We ran DFT-r2SCAN on CaY$_3$O$_2$N$_2$ (P3m1) and found that its bulk modulus B is 68 GPa.
When Hf$_3$Ir$_4$Al (P4/mmm) is calculated with DFT-PBEsol, the bulk modulus B is 231 GPa.
We ran r2SCAN+rVV10 on BaAs$_2$O$_6$ (C2) and found that its bulk modulus B is 58 GPa.
When La4NdO3 (P63/mmc) is calculated with DFT-r2SCAN, the bulk modulus B is 65 GPa.
We ran r2SCAN+U on WMo$_2$O$_6$ (P4$_2$/mnm) and found that its bulk modulus B is 219 GPa.
When PbCdSiS$_4$ (Pnma) is calculated with r2SCAN+rVV10, the bulk modulus B is 37 GPa.
We ran DFT-r2SCAN on Cu2SCl (P-3m1) and found that its bulk modulus B is 32 GPa.
When AgSi$_2$P$_3$ (Cc) is calculated with r2SCAN+rVV10, the bulk modulus B is 96 GPa.